beta1-Ni3Si
functional: HISS+SOC
density of states within about 0.4 eV of the Fermi level: 0.392 states/eV per atom